First-principles data

AgZr3S6 (R-3) / r2SCAN / elastic constant (C15): 1.9 GPa